{"compound": "diamond cubic Si", "system": "(N_i + N_i) complex, charge 0, C2h symmetry", "method": "HSE06 at r2SCAN's lattice", "mean distance from N to 3 Si neighbours (for the other of the defect's two N, 64-site cell, one k-point) [Å]": 1.737, "mean distance from N to 3 Si neighbours (for one of the defect's two N, 64-site cell, one k-point) [Å]": 1.737}